First-principles data

1. SiO2 (amorphous, dried, strained and exposed Si, free OH: 1.4/nm²), Hf atom (in C3H9HfO3; bonded to 3 O, and to 3 O of the surface) of reacted Hf(OMe)4 (split into C3H9HfO3 (on O and Si) and CH3O (on Si)), coverage 0.69 per nm²: r2SCAN ΔSCF on r2SCAN+rVV10 geometries (remark: not checked against measurements; one small patch, and a learned potential made the glass; the surface is metastable, as it has a lower form; other products may be lower; less sure for a transition metal in a compound) core-level Hf 4f7/2 binding-energy shift (relative to Hf bonded to 4 O in gaseous Hf(OMe)4) 0.29 eV, initial-state part of the Hf 4f7/2 shift (relative to Hf bonded to 4 O in gaseous Hf(OMe)4) 1.02 eV, final-state (screening) part of the Hf 4f7/2 shift (relative to Hf bonded to 4 O in gaseous Hf(OMe)4) -0.73 eV
2. fluorinated monoclinic HfO2(-111), with 18.3 F per nm², surface Hf atom (bonded to 3 O and 4 F, and to F of the adsorbate; 2.2 Å below the adsorbate-free surface's top heavy atom) beside reacted F2 (split into 2 × F (on Hf)), coverage 0.76 per nm²: PBEsol ΔSCF on r2SCAN+rVV10 geometries (remark: its lab check passed, but had no case like this; the surface is metastable, as it has a lower form; other products may be lower; less sure for a transition metal in a compound) hafnium 4f7/2 core-electron binding energy shift (ΔCEBE) from the same level in the substrate 1.15 eV
3. clean monoclinic ZrO2(-111) surface, Hf atom (in Cl3Hf; bonded to 3 Cl, and to 2 O of the surface) of the adsorbed product of the step HfCl4 → HfCl3* + Cl*, coverage 0.75 per nm²: PBEsol ΔSCF on r2SCAN+rVV10 geometries (remark: not checked against measurements; the product may have lower forms; less sure for a transition metal in a compound) Hf 4f7/2 chemical shift referenced to the hafnium atom bonded to 4 Cl in the free HfCl4 molecule -2.15 eV